Calculated properties

When the complex formed by substitutional Cu on the Ga site and substitutional O on the As site (Cu_Ga–O_As) in GaAs (charge -1, atom: As with 1 Cu at 2.30 Å and 3 Ga at 2.41 to 2.43 Å, 2.3 Å from the defect) is calculated with r2SCAN ΔSCF (remark: such values missed their lab check; one k-point can split like atoms by about 0.3 eV), the core-level As 3d binding-energy shift (relative to the perfect crystal) is -0.70 eV, the initial-state part of the As 3d shift (relative to the perfect crystal) is -0.72 eV and the final-state (screening) part of the As 3d shift (relative to the perfect crystal) is 0.02 eV.